First-principles data

Crystal & Space group & Case & Method & Remark & Result \\
\hline
NpOs2Si2 & I4/mmm & - & PBEsol+SOC & - & density of states N(E) averaged over approximately EF ± 0.2 eV 1.502 states/eV per atom; largest atomic spin magnetic moment 2.707 μ_B; largest magnitude of the atomic orbital moment μL 2.987 μ_B \\
Bi3Sb3S2Te7 & P1 & freestanding sheet, layer count 1 & rVV10 & doubtful & CBM depth below vacuum 4.46 eV \\
SrFeGa4 & Pmma & indium substitutional on gallium (4-fold site), 1 of 16 replaced & HSE06 hybrid DFT & - & density of states N(E) averaged over approximately EF ± 0.4 eV 0.316 states/eV per atom; spin polarization P close to the Fermi level -14.94 %; total spin moment ms of the cell 8.825 μ_B; largest atomic spin magnetic moment 2.831 μ_B \\
La2Cr2CSi2 & I4/mmm & - & r2SCAN meta-GGA & - & density of states N(E) averaged over approximately EF ± 0.4 eV 0.741 states/eV per atom \\
L12 Fe3Ga & Pm-3m & scandium substitutional on gallium, 1 of 8 replaced & DFT (PBEsol) & - & a-axis lattice constant 3.616 Å; average distance from the dopant site to its 12 nearest neighbors 2.620 Å; ΔV/V (per-atom volumes) 1.512 % \\
C54-TiSi2 & - & - & rSCAN & - & density of states N(E) averaged over approximately EF ± 0.4 eV 0.339 states/eV per atom \\
Mg2SnSiAs4 & I-4 & (100) surface plane, 6.0 Å thick layer & DFT (PBEsol) & - & CBM depth below vacuum 4.07 eV \\
Mg3Gd2Ni2 & Cmmm & - & DFT (PBEsol) & without LO-TO splitting & highest phonon wavenumber at q = 0 (without LO–TO splitting) 228 cm-1 \\